{"compound": "zinc-blende GaAs", "space_group": "F-43m", "system": "S on As's site next to interstitial H, charge +1, spin 1/2, about C3v symmetry, nucleus: As with 4 Ga at 2.42 to 2.45 Å, 4.57 Å from the atom with the most spin, mean of 3 alike", "method": "HSE06 hybrid DFT", "remark": "this charge is never the stable one; the isotropic part lacks core polarization; in a test radical the isotropic part was over 25% off the all-electron value", "⁷⁵As isotropic hyperfine coupling constant a_iso [MHz]": 23.1, "axial component T of the As-75 hyperfine tensor (A∥ = a_iso + 2T) [MHz]": 14.0}